Calculated properties

h-boron nitride in #194, C_N-Mg_B associate, at the measured lattice, charge +1, spin 1/2, about Cs symmetry, nucleus: B with 3 N at 1.44 Å, 1.44 Å from the atom with the most spin, mean of 2 alike
functional: r2SCAN on HSE06 geometries
remark: in a test radical the isotropic part was over 25% off the all-electron value
isotropic ¹¹B hyperfine coupling a: -11.0 MHz
axial ¹¹B hyperfine coupling b (A∥ = a + 2b): 4.35 MHz